[HSE06-D3(BJ)//r2SCAN+rVV10] α-cristobalite SiO2(101) with 4.9 single silanols per nm², reaction O-Fe(C5H5)* + H2 → O-FeH* + CpH (co-reactant's ligand exchange; following O-H* + FeCp2 → O-Fe(C5H5)* + CpH; the grafted Fe is bonded to one O and one OH of the surface), 1.63 nm² cell (remark: r2SCAN+rVV10 missed its lab check on barriers): barrier height referenced to the adsorbed state = 1.15 eV, transition-state energy relative to the separated reactants = 1.09 eV, reverse reaction barrier relative to the adsorbed product state = 0.74 eV, energetic span δE, max(Ej − Ei) with state j after state i, desorption included = 1.18 eV